[revPBE] TaNbO5 [Pm, no. 6], Mo_Ta center, 1 out of 4 (remark: doubtful): ΔE_sub = 3.7 eV